{"formula": "polar orthorhombic hafnium dioxide", "sg": "Pca21", "case": "Zr_Hf-Va_O", "xc": "HSE06", "binding energy of the complex (positive means attraction) for Zr_Hf^{0} + Va_O^{2+} -> (Zr_Hf-Va_O)^{2+} [eV]": 0.01, "binding energy of the complex (positive means attraction) for Zr_Hf^{0} + Va_O^{+} -> (Zr_Hf-Va_O)^{+} [eV]": 0.05, "binding energy of the complex (positive means attraction) for Zr_Hf^{0} + Va_O^{0} -> (Zr_Hf-Va_O)^{0} [eV]": 0.09, "binding energy of the complex (positive means attraction) for Zr_Hf^{0} + Va_O^{-} -> (Zr_Hf-Va_O)^{-} [eV]": 0.21, "binding energy of the complex (positive means attraction) for Zr_Hf^{0} + Va_O^{2-} -> (Zr_Hf-Va_O)^{2-} [eV]": 0.31}
{"formula": "monoclinic zirconium oxide", "sg": "P21/c", "case": "Ga_Zr-Hf_Zr", "xc": "HSE06", "binding energy of the complex (positive means attraction) for Ga_Zr^{0} + Hf_Zr^{0} -> (Ga_Zr-Hf_Zr)^{0} [eV]": 0.01, "binding energy of the complex (positive means attraction) for Ga_Zr^{-} + Hf_Zr^{0} -> (Ga_Zr-Hf_Zr)^{-} [eV]": 0.01}
{"formula": "wurtzite aluminium nitride", "case": "Li_Al-H_i", "xc": "HSE06", "binding energy of the complex (positive means attraction) for Fermi level at the valence band maximum [eV]": 0.95, "binding energy of the complex (positive means attraction) for Fermi level in the middle of the gap [eV]": 2.74, "binding energy of the complex (positive means attraction) for Fermi level at the conduction band minimum [eV]": -0.86, "binding energy of the complex (positive means attraction) for neutral defects [eV]": 4.99}
{"formula": "monoclinic HfZrO4 (hafnium zirconate)", "sg": "Pc", "case": "F_O-Si_Hf, an ordered alloy", "xc": "PBE0", "remark": "some electrons of F_O–Si_Hf(-2) may be the host's own; some electrons of Si_Hf(-2) may be the host's own", "binding energy of the complex (positive means attraction) for F_O^{0} + Si_Hf^{2-} -> (F_O-Si_Hf)^{2-} [eV]": 0.82}